We ran r2SCAN+rVV10 on HBr-covered Si(100), 1.7 molecules/nm² adsorbed on the clean p(2×2) buckled-dimer reconstruction (surface area of 1.18 nm² per cell) (remark: this method missed its lab check on level shifts) and found that its E_VBM − E_vac of the slab is -5.47 eV and its LUMO level of the slab relative to vacuum is -4.75 eV.
When a full inhibitor layer of aniline (bound by aniline + OH* → C6H6N* + H2O) on monoclinic ZrO₂(-111), hydroxylated (4.5 bridging OH per nm²) (supercell area 1.33 nm², surface density 2.3 molecules per nm²) is calculated with r2SCAN+rVV10, the highest occupied state of the slab referenced to the vacuum level is -5.12 eV and the slab CBM vs. vacuum is -2.28 eV.
We ran r2SCAN+rVV10 on the initially clean α-Al₂O₃(0001) surface with 0.7 O atoms per nm² each replaced by 2 Cl (surface area of 1.37 nm² per cell) and found that its E_VBM − E_vac of the slab is -7.36 eV and its LUMO level of the slab relative to vacuum is -2.65 eV.
We ran r2SCAN+rVV10 on HF/anatase-TiO₂(101) (coverage 3.4 nm⁻², clean starting surface) (surface area of 1.16 nm² per cell) (remark: a rebuilt layer, which a real surface needn't reach) and found that its E_VBM − E_vac of the slab is -7.84 eV and its LUMO level of the slab relative to vacuum is -5.11 eV.
We ran r2SCAN+rVV10 on β-ZrF4(-111) (1.80 nm² cell) and found that its E_VBM − E_vac of the slab is -10.10 eV and its LUMO level of the slab relative to vacuum is -4.57 eV.
When a full inhibitor layer of pyridine (bound by pyridine → C5H4N* + H*) on a-MoO₃ surface (4.1 OH nm⁻²) representing the native oxide of molybdenum (supercell area 1.46 nm², surface density 2.0 molecules per nm²) is calculated with r2SCAN+rVV10 (remark: its electronic state is in doubt; not fully relaxed; one more molecule would fit; one patch of a glass that a learned potential made; sensitive to the site; some protons have moved; this layer may not form), the highest occupied state of the slab referenced to the vacuum level is -3.63 eV and the slab CBM vs. vacuum is -3.21 eV.
When the etch step (*O)2Si(CH3)2 + HCl(g) → (*O)SiCl(CH3)2 + *OH (HCl breaking the Si-O back bond) on amorphous SiO2 with 4.1 Si-CH3 per nm² (at the Si that starts bonded to O at 1.64, O at 1.65, C at 1.84 and C at 1.85 Å, whose 1.65 Å bond breaks, 1.45 nm² cell) is calculated with r2SCAN+rVV10 (remark: one patch of a glass that a learned potential made; one site of one small amorphous model), the highest occupied level of the slab relative to the vacuum level before reaction is -7.25 eV, the LUMO level of the slab before the etch step (E_vac = 0) is -1.11 eV and the difference in outward supercell dipole between the transition state and the starting surface (TS minus surface) is -0.35 e Å.
We ran r2SCAN+rVV10 on the etch step (*Ge)2(*GeH)GeF + HF(g) + NH3(g) → (*Ge)(*GeH)GeF2 + *GeH + NH3(g) (HF breaking the Ge-Ge back bond, with NH3 as the proton's relay) on H-terminated Ge(100)-(2×1) (one H per dimer atom) (simulation cell of 1.28 nm²) (remark: its k-points omit Γ, so the gap may be too wide) and found that its highest occupied level of the slab relative to the vacuum level before reaction is -5.22 eV, its LUMO level of the slab before the etch step (E_vac = 0) is -3.83 eV, its E_HOMO of the reacted slab (E_vac = 0, any gas product removed) is -5.46 eV and its lowest unoccupied energy level of the slab relative to vacuum after the reaction step and removal of any gaseous product is -4.05 eV.
We ran r2SCAN+rVV10 on the reaction Ga (adatom) + In (top layer) → Ga (top layer) + In (adatom) (incorporation of an adatom) on bare (110) face of InP (in-plane supercell area of 1.47 nm²) (remark: its k-points omit Γ, so the gap may be too wide) and found that its highest occupied level of the slab (with Ga as an adatom, relative to vacuum) is -4.43 eV, its lowest unoccupied level of the slab (with Ga as an adatom, relative to vacuum) is -3.76 eV, its highest occupied level of the slab (with Ga in the top layer, and the In atom that it displaced as an adatom nearby, relative to vacuum) is -4.40 eV and its lowest unoccupied level of the slab (with Ga in the top layer, and the In atom that it displaced as an adatom nearby, relative to vacuum) is -3.68 eV.
We ran HSE06//r2SCAN+rVV10 on hydroxylated bixbyite In2O3(111), with 3.4 bridging OH per nm², after replacing 2.3 OH per nm² by F (1.78 nm² cell) and found that its E_VBM − E_vac of the slab is -7.46 eV and its LUMO level of the slab relative to vacuum is -4.72 eV.
We ran r2SCAN+rVV10 on the etch step (*N)2(*NH)TiF + HF(g) → (*N)2TiF2···*NH2 (HF adding across the Ti-N back bond (to *NH); Ti in place of the reacting Si atom) on β-Si₃N₄(0001) slab capped with 6.0 NH₂/nm² and 6.0 NH/nm² (simulation cell of 1.50 nm²) and found that its highest occupied level of the slab relative to the vacuum level before reaction is -4.51 eV, its LUMO level of the slab before the etch step (E_vac = 0) is -1.59 eV and its difference in outward supercell dipole between the transition state and the starting surface (TS minus surface) is -0.14 e Å.
We ran r2SCAN+rVV10 on the etch step *Mg + *OH + HCl(g) → *Mg-Cl + H2O(g) (HCl turning OH into H2O; once the site has reacted with 1 HCl) on uncovered MgO (100) crystal face (simulation cell of 1.41 nm²) and found that its highest occupied level of the slab relative to the vacuum level before reaction is -6.33 eV, its LUMO level of the slab before the etch step (E_vac = 0) is -2.18 eV and its difference in outward supercell dipole between the transition state and the starting surface (TS minus surface) is -0.41 e Å.
We ran r2SCAN+rVV10 on the reaction Br* + H* → HBr(g) (recombinative desorption) at the two atoms of one dimer (Ge-Br and Ge-H) on otherwise Cl-terminated Si(001)-(2×1) (in-plane supercell area of 2.36 nm²) (remark: its k-points omit Γ, so the gap may be too wide) and found that its highest occupied level of the slab relative to the vacuum level before the reaction is -6.35 eV, its vacuum-aligned lowest empty level of the slab before the surface reaction is -4.50 eV and its post-reaction HOMO level of the slab relative to E_vac (any gaseous by-product removed) is -6.20 eV.
When a full inhibitor layer of diethyl disulfide (bound by Et2S2 → Et2S2*) on a-HfO₂ with a surface OH coverage of 6.7 per nm² (supercell area 1.19 nm², surface density 0.8 molecules per nm²) is calculated with r2SCAN+rVV10 (remark: one more molecule would fit; one patch of a glass that a learned potential made; this layer may not form), the highest occupied state of the slab referenced to the vacuum level is -5.34 eV and the slab CBM vs. vacuum is -1.49 eV.
We ran r2SCAN+rVV10 on the etch step *NH + HCl(g) → Cl (on 1 H) + *NH-H (HCl splitting its H-Cl bond) on AlN(10-10) surface passivated with one fluorine atom on every top-layer aluminum and one hydrogen atom on every top-layer nitrogen (simulation cell of 0.93 nm²) and found that its highest occupied level of the slab relative to the vacuum level before reaction is -8.55 eV and its LUMO level of the slab before the etch step (E_vac = 0) is -3.28 eV.
When the reaction P2(g) → P2* (adsorption of a growth species) on bare (110) face of InP (in-plane supercell area of 1.47 nm²) is calculated with r2SCAN+rVV10 (remark: its k-points omit Γ, so the gap may be too wide), the highest occupied level of the slab (before adsorption, relative to vacuum) is -5.62 eV, the lowest unoccupied level of the slab (before adsorption, relative to vacuum) is -3.66 eV, the highest occupied level of the slab (with the molecule adsorbed, relative to vacuum) is -5.64 eV and the lowest unoccupied level of the slab (with the molecule adsorbed, relative to vacuum) is -4.10 eV.
When initially bare wurtzite ZnO(10-10) with 1.5 O/nm² each replaced by 2 Cl (surface area of 1.34 nm² per cell) is calculated with r2SCAN+rVV10, the E_VBM − E_vac of the slab is -6.46 eV and the LUMO level of the slab relative to vacuum is -5.14 eV.
When the reaction Al(CH3)3(g) + H* → Al(CH3)2* + CH4(g) (exchange with a surface group; the two bonds swap partners) at a surface C atom on 4H-SiC(000-1) covered by adsorbed hydrogen (in-plane supercell area of 0.98 nm²) is calculated with r2SCAN+rVV10 (remark: its k-points omit Γ, so the gap may be too wide), the highest occupied level of the slab relative to the vacuum level before the reaction is -4.18 eV, the vacuum-aligned lowest empty level of the slab before the surface reaction is -0.94 eV and the post-reaction HOMO level of the slab relative to E_vac (any gaseous by-product removed) is -4.41 eV.
When the etch step Cl2(g) → Cl (held as an anion, near the surface but with no covalent bond to it) + Cl (on 3 Mo) (Cl2 breaking its Cl-Cl bond) on monolayer MoS2, with one top S in 16 missing (simulation cell of 1.40 nm²) is calculated with r2SCAN+rVV10 (remark: its k-points omit Γ, so the gap may be too wide), the highest occupied level of the slab relative to the vacuum level before reaction is -6.07 eV and the LUMO level of the slab before the etch step (E_vac = 0) is -4.85 eV.
We ran r2SCAN+rVV10 on the reaction GaCH3(g) → GaCH3* (adsorption of a growth species) on clean Si(001)-2×1, with its top layer of As (2.36 nm² cell) (remark: a bond of the slab itself opens; its k-points omit Γ, so the gap may be too wide) and found that its highest occupied level of the slab (before adsorption, relative to vacuum) is -5.88 eV, its lowest unoccupied level of the slab (before adsorption, relative to vacuum) is -4.06 eV, its highest occupied level of the slab (with the molecule adsorbed, relative to vacuum) is -5.70 eV and its lowest unoccupied level of the slab (with the molecule adsorbed, relative to vacuum) is -3.91 eV.